Calculated properties

orthorhombic cesium lead tribromide (space group Pnma) by HSE06 hybrid DFT (remark: of the electrons alone, at long wavelengths) -> refractive index 1.96, birefringence 0.0216